Computed values

Task: estimate the RPBE//rev-vdW-DF2 result for the reaction 2 WOF4(g) + 3 SiCl4(g) + 6 H2(g) → W(s) + WO2F2(g) + 3 SiF2(g) + 12 HCl(g) (remark: this method missed its lab check, putting depositions too far uphill).
Answer: ΔE_rxn (electronic) 8.72 eV, ΔG_rxn (200 °C, each gas at 1 bar) 4.39 eV, ΔG_rxn (300 °C, each gas at 1 bar) 3.51 eV and ΔG_rxn (400 °C, each gas at 1 bar) 2.65 eV

Q: What does RPBE//rev-vdW-DF2 give for the surface reaction SiI4* → SiI3* + I* on the Si-terminated MnP-type RhSi(011) surface (axes b < a < c) (remark: it probably has a faster way to split; a reactant or product has no intact minimum)?
A: The transition-state energy relative to the gas-phase reactant is 0.29 eV.

Q: What does rev-vdW-DF2 give for CH3OH* → CH3* + OH* on Mo(110) precovered with 7.1 F atoms/nm² (simulation cell of 1.12 nm² in the surface plane) (remark: this method missed its lab check on clean surfaces' barriers; the barrier may be too high, as the path starts above the reactants' lowest state; the layer rearranges into a higher form than its reference, and a lower one may exist)?
A: The activation energy from the adsorbed reactant is 1.35 eV, the transition-state energy relative to the gas-phase reactant is 0.43 eV and the ΔETS relative to the clean surface (gas-phase reference for both) is 0.24 eV.

Q: What does harmonic transition-state theory on r2SCAN+rVV10//rev-vdW-DF2 give for the surface step RuCl2(CO)3* + H* ⟶ RuCl(CO)3* + HCl* on RuSi(110) with the CsCl structure and mixed Ru/Si termination (remark: the same calculation in rev-vdW-DF2 missed its lab check on barriers)?
A: The log10(kf/s⁻¹) at 200 °C, per site at unit coverages is 2.1, the log10(kf/s⁻¹) at 300 °C, per site at unit coverages is 4.1, the log10(kf/s⁻¹) at 400 °C, per site at unit coverages is 5.5 and the log10(k_rev/s⁻¹) at 300 °C, per site at unit coverages is 8.5.

Q: What does RPBE//r2SCAN+rVV10 give for the etch step (*Si)SiF3 + HCl(g) → *SiH + SiClF3(g) (HCl breaking the last Si-Si back bond; once the site has reacted with 2 HF) on Si(100)-(2×1), with one H on each dimer atom (1.18 nm² cell) (remark: not checked against measurements; a better way to the gas may need less; other bonds change too; the product probably lies well above its usual form)?
A: The desorption energy of the product molecule is -0.26 eV.

Q: What does transition-state theory on r2SCAN+rVV10 give for the reaction O-H* + HfI4 → O-HfI3* + HI on OH-terminated amorphous TiO2 (4.1 OH nm⁻²) (1.46 nm² surface unit cell, gas-phase pressure of 10 Pa) (remark: this method missed its lab check on sticking probabilities; one patch of a glass that a learned potential made)?
A: The Arrhenius activation energy at 250 °C, relative to the adsorbed state is 0.50 eV, the log₁₀ of the Arrhenius prefactor for the surface reaction starting from the adsorbed state, in s⁻¹, at 250 °C is 12.9, the common logarithm of the forward reaction rate coefficient (per second, from the adsorbed state) at 250 °C is 8.0, the decadic logarithm of the reverse reaction rate constant, k in s⁻¹, at 250 °C is 11.0 and the log10 of the reaction probability per surface collision at 250 °C is 0.0.

Q: What does r2SCAN ΔSCF give for the metal atom (of those within 4 Å) whose 1s level changes most at interstitial H (charge +1) in amorphous In-Zn oxide (In:Zn = 1:2) (remark: not checked against measurements; a learned potential made the glass; without the cell's charged background, about 0.2 eV higher per unit of positive charge; some sites aren't minima in HSE06; some sites include a lasting rearrangement of the glass)?
A: The mean shift in Zn 2p core-electron binding energy (ΔCEBE) across 4 sites where the atom is zinc, measured from that element's average in the defect-free film is 0.39 eV, the minimum Zn 2p core-level binding-energy shift over 4 Zn sites (relative to the Zn mean in the defect-free film) is 0.00 eV and the Zn 2p core-level shift (CLS) from the mean Zn 2p BE of the defect-free film, maximum across the 4 sites that are Zn is 0.55 eV.

Task: estimate the RPBE result for an Au_{Al} center in khatyrkite (Al2Cu) (remark: not checked against measurements).
Answer: algebraically smallest eigenvalue of Pij, the elastic dipole tensor (positive if the crystal expands) -1.2 eV, intermediate eigenvalue of the elastic dipole tensor (positive for lattice expansion) 1.0 eV and largest principal value of the elastic dipole tensor (positive for lattice expansion) 3.2 eV

Q: What does ωB97X-D3(BJ) give for gaseous VOF3 (name: trifluorooxovanadium)?
A: The distance between V and O is 1.536 angstrom, the V–F interatomic distance (central atom to ligand) is 1.717 angstrom, the fluorine–vanadium–fluorine angle is 110 degrees and the F–V–O valence angle is 109 degrees.

Q: What does ωB97M-V//ωB97X-D3(BJ) give for the gas-phase ion-pair formation e⁻ + PHMe → PH⁻ + CH3⁺ + e⁻ (remark: not checked against measurements)?
A: The thermodynamic threshold (T = 0 K) is 11.63 eV.

Task: estimate the transition-state theory on r2SCAN+rVV10 result for H2 adsorbed on amorphous Si3N4 with 4.3 NH2 and 4.3 NH per nm², carrying the product of N-H* + WF6 → N-WF5* + HF (1.16 nm² cell) (remark: not checked against measurements; one patch of a glass that a learned potential made; the precursor's own reaction is doubtful; the slab has a lower form).
Answer: base-10 logarithm of the Arrhenius A factor for non-dissociative desorption in s⁻¹ at 250 °C 12.9, 150 °C rate constant for desorption as the intact molecule, as log10(k/s⁻¹) 12.9, 250 °C rate constant for desorption as the intact molecule, as log10(k/s⁻¹) 12.9, 350 °C rate constant for desorption as the intact molecule, as log10(k/s⁻¹) 12.9 and 450 °C rate constant for desorption as the intact molecule, as log10(k/s⁻¹) 12.9

Q: What does DD-r2SCAN give for a nearest-neighbor V_{P}–Si_{Ga} pair in cubic GaP (lowest-energy configuration for each charge state) (remark: not checked against measurements)?
A: The P_min (q = 0), lowest principal value of the elastic dipole tensor Pij (P > 0 for expansion) is -18.6 eV, the intermediate eigenvalue of the elastic dipole tensor in charge state 0 (positive for lattice expansion) is -8.0 eV and the largest principal value of the elastic dipole tensor in charge state 0 (positive for lattice expansion) is 2.0 eV.